DFT results

* hydroxylated monoclinic ZrO2(-111), with 2.3 terminal OH, 2.3 bridging OH and 2.3 H2O per nm², reaction O-H* + AlCl3 → O-AlCl2* + HCl (first ligand exchange), 1.33 nm² cell: r2SCAN+rVV10 (remark: other bonds change too) d(Al–O) of the new bond in the product 1.81 Å
* anatase-type TiO₂ with a clean exposed (101) plane, ordered monolayer of the alcohol C10H5F17O (R-OH → RO* + H*, R = 1H,1H,2H,2H-perfluorodecyl, H* on a surface anion), coverage 3.45 molecules nm⁻², 2 per surface cell: r2SCAN+rVV10 on rev-vdW-DF2 geometries (remark: not checked against measurements; protons moved, so the layer isn't quite the equation's product) ΔE_rxn per molecule (vs uncoated surface + gas, negative if favourable) -1.87 eV
* α-cristobalite SiO₂(101) with a single-silanol density of 4.9 nm⁻², reaction O-ZrI3* + H2O → O-ZrI2(OH)* + HI (co-reactant's ligand exchange; following O-H* + ZrI4 → O-ZrI3* + HI; the grafted Zr is bonded to one O and one OH of the surface), slab area 1.63 nm² per cell: HSE06-D3(BJ)//r2SCAN+rVV10 (remark: not checked against measurements; includes a rearrangement of the surface) pre-reaction adsorption energy (negative = energetically favorable) -1.08 eV
* clean Ru(0001), ordered monolayer of the phosphonic acid C6H2F5O3P (R-PO(OH)2 → RPO3H* + ½ H2, R = pentafluorophenyl), coverage 3.17 molecules nm⁻², 2 per surface cell: rev-vdW-DF2 (remark: this kind of calculation missed its lab check; such changes were mostly too negative) change in work function after coating (Δφ) -0.80 eV